Crystal & Space group & Theory & Remark & Energy of formation [eV per atom] \\
\hline
hexagonal SnC & P6$_3$mc, no. 186 & SevenNet-0 (machine-learned potential) & - & 0.74 \\
rhombohedral Ga$_2$TeSe & R3m, no. 160 & r²SCAN+D3(BJ) & doubtful: it includes the strain energy of another functional's geometry & -0.51 \\
orthorhombic MoGe$_2$ & Pnma, no. 62 & PET-OMAD-S (machine-learned potential) & - & -0.25 \\
In5P3As2 & I-4m2 & GGA-PBEsol & - & -0.19 \\